{"compound": "SrCoGe2O6", "space_group": "C2/c", "system": "(010) surface", "method": "DFT-r2SCAN", "γ_surf [J/m^2]": 0.80}
{"compound": "TaTi3N2(130) surface", "space_group": "Cmcm", "method": "DFT-r2SCAN", "γ_surf [J/m^2]": 2.54}
{"compound": "Sc5As4Se(010) surface", "space_group": "Immm", "method": "DFT-r2SCAN", "γ_surf [J/m^2]": 0.69}
{"compound": "CaSrN(0001) surface", "space_group": "R3m", "method": "DFT-r2SCAN", "γ_surf [J/m^2]": 0.45}